When Al4 Co8 Hf1 Nb3 [Pm-3m] is calculated with DFT (PBEsol), the net spin moment is 0.43 μB per atom. When Re2Pt2Se5Te3 [P3m1] is calculated with rMS-RPBEl, the net spin moment is 0.24 μB per atom. We ran WC on Al2 Co1 Pt1 [P2_1] and found that its net spin moment is 0.13 μB per atom. We ran rMS-RPBEl on Cu1 Np1 O1 Sb1 [P4/nmm] and found that its net spin moment is 0.83 μB per atom.